First-principles data

bare copper(111), reaction Ru(EtCp)(dmpd) → C14H19Ru* + H* (by C-H scission; Ru(EtCp)(dmpd) = (2,4-dimethylpentadienyl)(ethylcyclopentadienyl)ruthenium) at a full inhibitor layer of butanethiol (bound by BuSH → C4H9S* + ½ H2; 6.1 per nm²), 10 Pa gas pressure, 1.48 nm² cell by transition-state theory on r2SCAN+rVV10 (remark: not checked against measurements; a surface atom is drawn up, over an unknown barrier; from a constrained structure, not a true saddle; includes a rearrangement of the surface; the final products' energy is unknown; the inhibitors move aside, over an unknown barrier; with estimated vibrations) -> log10 of the net rate per site in s⁻¹ at 150 °C, ignoring competing reactions -48.6, log10 of the net rate per site in s⁻¹ at 250 °C, ignoring competing reactions -39.5, log10 of the net rate per site in s⁻¹ at 350 °C, ignoring competing reactions -33.3
bare TiN(100), inhibitor layer of iodoethane (bound by EtI → C2H5* + I*), 1.78 nm² cell by rev-vdW-DF2//r2SCAN+rVV10 (remark: r2SCAN+rVV10 missed its lab check on layers' densities and losses; its electronic state is in doubt) -> mean reaction energy of the molecules added between 0 and 0.6 per nm² -1.77 eV
amorphous Al2O3 with 7.2 OH per nm², reaction GeCl4 → GeCl3* + Cl* (with one of the surface's OH pulled off it and onto the Ge, so that the unit has no bond to the surface), 1.11 nm² cell by optB88-vdW//r2SCAN+rVV10 (remark: r2SCAN+rVV10 missed its lab check on barriers; a lower path may exist; includes a surface proton's move; one patch of a glass that a learned potential made; the saddle may be that of another motion; the slab has a lower form) -> activation energy Ea referenced to the adsorbed state 0.89 eV
bare TiC(100), reaction Ru(EtCp)2 → Ru(EtCp)* + EtCp* (Ru(EtCp)2 = bis(ethylcyclopentadienyl)ruthenium), 1.21 nm² cell, gas at 10 Pa by transition-state theory on rev-vdW-DF2//r2SCAN+rVV10 (remark: this method missed its lab check on sticking probabilities; a structure isn't fully relaxed; crowded by its periodic images; with estimated vibrations) -> log10 of the rate constant from the adsorbed state in s⁻¹ at 250 °C -7.1
amorphous HfO2 with 6.7 OH per nm², trichloro(cyclopentadienyl)hafnium adsorbed on a full inhibitor layer of acetic acid (bound by AcOH + OH* → C2H3O2* + H2O; 6.7 per nm²), 1.19 nm² cell by transition-state theory on ωB97M-V//r2SCAN+rVV10 (remark: not checked against measurements; one patch of a glass that a learned potential made; with estimated vibrations) -> Arrhenius E_des for intact molecular desorption at 250 °C 1.19 eV, log10(k_des/s⁻¹) for molecular desorption at 150 °C 5.7, log10(k_des/s⁻¹) for molecular desorption at 250 °C 8.4, log10(k_des/s⁻¹) for molecular desorption at 350 °C 10.2
amorphous SiO2 with 4.1 OH per 100 Å² of surface, reaction OH* + Si(OH)(OtBu)3 → C12H27O4Si* + H2O (Si(OH)(OtBu)3 = tris(tert-butoxy)(hydroxy)silane) at a full inhibitor layer of (dimethylamino)trimethylsilane (bound by SiMe3(NMe2) + H* → SiC3H9* + C2H7N; 2.8 per nm²), 10 Pa gas pressure, 1.45 nm² cell by transition-state theory on optB88-vdW//r2SCAN+rVV10 (remark: not checked against measurements; one patch of a glass that a learned potential made; the slab has a lower form; with estimated vibrations) -> Arrhenius activation energy of the surface reaction starting from the adsorbed state at 250 °C 2.76 eV, log10 of the rate constant from the adsorbed state in s⁻¹ at 250 °C -14.1, log10 of the reaction probability at 250 °C -24.8
bare Ru(0001), reaction HfCl4 → HfCl3* + Cl* at a full inhibitor layer of octylphosphonic acid (bound by OctPO3H2 → PC8H18O3* + ½ H2; 5.7 per nm²), 1.57 nm² cell, gas at 10 Pa by transition-state theory on r2SCAN+rVV10 (remark: not checked against measurements; from a constrained structure, not a true saddle; includes a rearrangement of the surface; with estimated vibrations) -> Arrhenius activation energy of the surface reaction starting from the adsorbed state at 250 °C 3.42 eV, log10 of the first-order pre-exponential factor for reaction of the adsorbed species in s⁻¹ at 250 °C 12.0, log10 of the rate constant from the adsorbed state in s⁻¹ at 250 °C -20.9, log10 of the reaction probability at 250 °C -34.5
bare tungsten(110), reaction MoO2Cl2 → MoOCl2* + O* at a full inhibitor layer of ethanol (bound by EtOH → C2H5O* + ½ H2; 6.7 per nm²), less one molecule per cell,, 10 Pa gas pressure, 1.48 nm² cell by transition-state theory on rev-vdW-DF2//r2SCAN+rVV10 (remark: not checked against measurements; from a constrained structure, not a true saddle; the reference layer relaxed to a lower form; the top may be a constrained point on the way into the layer; the top of the way in, as none of the reaction's own was located; with estimated vibrations) -> log10 of the reaction probability at 400 °C -0.6
(0001) face of beta-Si3N4 carrying 6.0 silicon-hydrogen bonds and 6.0 NH groups per square nanometre, reaction Si-H* + HfCp(NMe2)3 → Si-NMe2* + HfH(C5H5)(NMe2)2 (HfCp(NMe2)3 = (cyclopentadienyl)tris(dimethylamido)hafnium), 10 Pa gas pressure, 1.50 nm² cell by transition-state theory on ωB97M-V//r2SCAN+rVV10 (remark: r2SCAN+rVV10 missed its lab check on sticking probabilities; with estimated vibrations) -> log10 of the net rate per site in s⁻¹ at 150 °C, ignoring competing reactions -14.7, log10 of the net rate per site in s⁻¹ at 250 °C, ignoring competing reactions -13.0, log10 of the net rate per site in s⁻¹ at 350 °C, ignoring competing reactions -11.8, log10 of the net rate per site in s⁻¹ at 450 °C, ignoring competing reactions -11.0
wurtzite CoO(0001) with 5.7 bridging OH per nm² (a model of cobalt's native oxide), reaction Ru(tmm)(CO)3 → Ru(tmm)(CO)2* + CO (Ru(tmm)(CO)3 = tricarbonyl(trimethylenemethane)ruthenium) at a full inhibitor layer of 3-hexyne (bound by hexyne + H* → C6H11*; 2.8 per nm²), 1.40 nm² cell, gas at 10 Pa by transition-state theory on rev-vdW-DF2//r2SCAN+rVV10 (remark: not checked against measurements; from a constrained structure, not a true saddle; this method nearly closes the oxide's gap; with estimated vibrations) -> log10 of the rate constant from the adsorbed state in s⁻¹ at 250 °C -27.3